ScAsTe (Pnma) was studied in r2SCANh, where its calculated band gap equals 0.56 eV.

Within DFT-HSE06, MgInF5 (C2/c) is found to have a calculated band gap of 7.14 eV.

Ca3(TeO3)2Br2 (#12) was studied in DFT-HSE06, where its calculated band gap equals 4.62 eV.

Within DFT-r2SCAN, Co2Cu3 (R-3m) is found to have a calculated band gap of 0.00 eV.

AlNbBr8 (#63) was studied in evGW0, where its calculated band gap equals 3.84 eV.

Within DFT-r2SCAN, Ca3Bi2O (#63) is found to have a calculated band gap of 0.00 eV.

YSc3O6 (#73) was studied in DFT-r2SCAN, where its calculated band gap equals 4.54 eV.

Within r2SCANh, InAsTe3 (#11) is found to have a calculated band gap of 0.34 eV.

Ti2Ni3Si (P63/mmc) was studied in DFT-PBEsol, where its calculated band gap equals 0.00 eV.

Within DFT-HSE06, Ba24Te15SO72 (#156) is found to have a calculated band gap of 3.91 eV.

Within DFT-HSE06, BiPt2O4 (P-1) is found to have a calculated band gap of 0.00 eV.

CdZn2O3 (Cc) was studied in DD-r2SCANH with spin-orbit coupling, where its calculated band gap equals 2.04 eV.

Within r2SCAN+rVV10, CuPtPS2 (Cmc21) is found to have a calculated band gap of 0.12 eV.

CaPtSi (#198) was studied in DFT-r2SCAN, where its calculated band gap equals 0.00 eV.

Within DFT-HSE06, BiInSeS2 (#62) is found to have a calculated band gap of 2.04 eV.

Within DFT-HSE06, Ga6Se7 (#11) is found to have a calculated band gap of 0.80 eV.